Relaxed structures from a DFT study of the reaction H2O* → OH* + H* on Ir(111) precovered with 3.1 acac per nm²

They can include metastable forms and reference structures, such as a clean host or a free molecule. Learned potentials proposed many of the starting structures, and made any amorphous part.

A slab (C25H35Ir150O10), relaxed in rev-vdW-DF2 with the first 100 atoms held:
220
Lattice="13.643 0 0 -6.8215 11.8152 0 0 0 30" pbc="T T F"
Ir 1.364 0.788 6
Ir 4.093 0.788 6
Ir 6.821 0.788 6
Ir 9.55 0.788 6
Ir 12.279 0.788 6
Ir 0 3.151 6
Ir 2.729 3.151 6
Ir 5.457 3.151 6
Ir 8.186 3.151 6
Ir 10.914 3.151 6
Ir -1.364 5.514 6
Ir 1.364 5.514 6
Ir 4.093 5.514 6
Ir 6.822 5.514 6
Ir 9.55 5.514 6
Ir -2.729 7.877 6
Ir 0 7.877 6
Ir 2.729 7.877 6
Ir 5.457 7.877 6
Ir 8.186 7.877 6
Ir -4.093 10.24 6
Ir -1.364 10.24 6
Ir 1.364 10.24 6
Ir 4.093 10.24 6
Ir 6.822 10.24 6
Ir 0 0 8.228
Ir 2.729 0 8.228
Ir 5.457 0 8.228
Ir 8.186 0 8.228
Ir 10.914 0 8.228
Ir -1.364 2.363 8.228
Ir 1.364 2.363 8.228
Ir 4.093 2.363 8.228
Ir 6.822 2.363 8.228
Ir 9.55 2.363 8.228
Ir -2.729 4.726 8.228
Ir 0 4.726 8.228
Ir 2.729 4.726 8.228
Ir 5.457 4.726 8.228
Ir 8.186 4.726 8.228
Ir -4.093 7.089 8.228
Ir -1.364 7.089 8.228
Ir 1.364 7.089 8.228
Ir 4.093 7.089 8.228
Ir 6.821 7.089 8.228
Ir -5.457 9.452 8.228
Ir -2.729 9.452 8.228
Ir 0 9.452 8.228
Ir 2.729 9.452 8.228
Ir 5.457 9.452 8.228
Ir 0 1.575 10.456
Ir 2.729 1.575 10.456
Ir 5.457 1.575 10.456
Ir 8.186 1.575 10.456
Ir 10.914 1.575 10.456
Ir -1.364 3.938 10.456
Ir 1.364 3.938 10.456
Ir 4.093 3.938 10.456
Ir 6.822 3.938 10.456
Ir 9.55 3.938 10.456
Ir -2.729 6.301 10.456
Ir 0 6.301 10.456
Ir 2.729 6.301 10.456
Ir 5.457 6.301 10.456
Ir 8.186 6.301 10.456
Ir -4.093 8.665 10.456
Ir -1.364 8.665 10.456
Ir 1.364 8.665 10.456
Ir 4.093 8.665 10.456
Ir 6.821 8.665 10.456
Ir -5.457 11.027 10.456
Ir -2.729 11.027 10.456
Ir 0 11.027 10.456
Ir 2.729 11.027 10.456
Ir 5.457 11.027 10.456
Ir 1.364 0.788 12.684
Ir 4.093 0.788 12.684
Ir 6.821 0.788 12.684
Ir 9.55 0.788 12.684
Ir 12.279 0.788 12.684
Ir 0 3.151 12.684
Ir 2.729 3.151 12.684
Ir 5.457 3.151 12.684
Ir 8.186 3.151 12.684
Ir 10.914 3.151 12.684
Ir -1.364 5.514 12.684
Ir 1.364 5.514 12.684
Ir 4.093 5.514 12.684
Ir 6.822 5.514 12.684
Ir 9.55 5.514 12.684
Ir -2.729 7.877 12.684
Ir 0 7.877 12.684
Ir 2.729 7.877 12.684
Ir 5.457 7.877 12.684
Ir 8.186 7.877 12.684
Ir -4.093 10.24 12.684
Ir -1.364 10.24 12.684
Ir 1.364 10.24 12.684
Ir 4.093 10.24 12.684
Ir 6.822 10.24 12.684
Ir 2.721 0.002 14.877
Ir 8.189 0 14.941
Ir -1.355 2.368 14.91
Ir 1.345 2.376 14.928
Ir 4.091 2.384 14.908
Ir 6.823 2.372 14.922
Ir 9.54 2.362 14.929
Ir -2.728 4.728 14.928
Ir -0.007 4.743 14.895
Ir 2.718 4.722 14.935
Ir 5.446 4.738 14.942
Ir 8.177 4.719 14.902
Ir -1.36 7.093 14.914
Ir 1.366 7.09 14.944
Ir 4.081 7.081 14.909
Ir 6.798 7.091 14.917
Ir 9.551 7.077 14.906
Ir -2.708 9.448 14.879
Ir 5.451 9.441 14.936
Ir 0.021 9.45 14.887
Ir 2.74 9.452 14.935
Ir 8.172 9.453 14.877
Ir -1.345 11.813 14.883
Ir 4.091 11.804 14.926
Ir 6.82 11.804 14.895
Ir 2.75 1.556 17.045
Ir 8.16 6.319 17.045
Ir -4.088 8.669 17.011
Ir -2.737 11.051 17.034
Ir 5.431 1.534 17.054
Ir -0.022 1.575 17.09
Ir 8.161 1.571 17.146
Ir 10.918 1.59 17.057
Ir 1.35 3.909 17.106
Ir 4.114 3.904 17.133
Ir 9.569 3.921 17.108
Ir -2.783 6.307 17.119
Ir -0.028 6.323 17.11
Ir 2.713 6.274 17.117
Ir -1.409 8.681 17.059
Ir 1.376 8.679 17.12
Ir 4.109 8.682 17.113
Ir 6.838 8.657 17.112
Ir -5.407 11.02 17.103
Ir 2.74 11.061 17.13
Ir -1.333 3.943 17.189
Ir 6.835 3.957 17.16
Ir -0.06 10.996 17.206
Ir 5.492 11.049 17.173
Ir 5.44 6.333 17.262
O -0.388 1.159 19.029
O -1.267 9.063 19.033
O 0.87 3.894 19.07
C -0.432 4.355 19.147
O 4.284 8.294 19.076
C -0.233 9.973 19.126
C 6.318 11.598 19.128
O 3.865 3.915 19.244
O 9.489 4.154 19.206
C -0.349 5.923 19.164
C 3.166 6.202 19.185
O -2.66 6.535 19.217
C 4.551 6.94 19.189
O 7.26 8.728 19.216
C 1.106 9.153 19.164
O 2.712 10.915 19.226
C -5.893 11.064 19.178
O 7.859 1.636 19.314
C 7.098 3.931 19.274
C 8.002 9.706 19.578
C 8.397 4.502 19.727
H 0.549 6.19 19.743
H -5.24 11.788 19.689
C 7.151 2.543 19.813
H 6.274 4.458 19.756
C 3.256 4.874 19.797
C -1.535 6.513 19.785
H 2.466 6.836 19.754
H 0.918 8.24 19.751
C 2.139 9.962 19.811
H -1.424 11.472 20.094
H -1.185 2.639 20.209
H -3.995 8.467 20.169
C -1.165 3.728 20.321
H 5.248 10.136 20.308
C -0.504 10.902 20.289
C 5.474 11.211 20.323
H 4.537 11.779 20.315
H -2.193 4.104 20.389
H 6.335 7.215 20.376
H 0.326 11.601 20.429
C 5.355 6.74 20.466
C -4.503 9.382 20.505
H 8.372 6.442 20.571
H -3.776 10.203 20.554
H 5.469 5.683 20.734
H 5.306 2.176 20.781
C 8.475 5.402 20.924
C 6.366 2.293 21.071
C 2.774 4.638 21.2
C -1.477 6.968 21.216
H -0.651 10.309 21.213
H 6.034 11.457 21.247
H -0.619 3.969 21.255
H 4.809 7.231 21.296
H 3.162 8.918 21.336
C 2.448 9.755 21.265
H 2.619 3.565 21.37
H 1.838 5.18 21.384
H 9.461 5.304 21.396
H -0.613 7.632 21.362
H -2.396 7.496 21.499
H -4.913 9.207 21.517
H 6.699 1.395 21.598
H 7.674 5.211 21.65
H 6.418 3.165 21.739
H 2.913 10.648 21.7
H 1.544 9.479 21.825
H 3.525 5.019 21.915
H -1.336 6.092 21.871
